Simulation summary

(101)-oriented alpha-cristobalite SiO2 with 4.9 Q3 Si-OH surface sites per nm², band of the Si-O stretch of OH bonded to Si (mixed with the bend of OH bonded to Si; motion of the slab's own bonds; 6 modes per cell) at the reacting site before the step O-H* + SiMe3(OMe) → O-SiMe2(OMe)* + CH4, 1.6 nm² surface cell by DFT (PBEsol) (remark: not checked against measurements; rough, from few k-points) -> infrared intensity (per cell, summed over both in-plane directions) 790 km/mol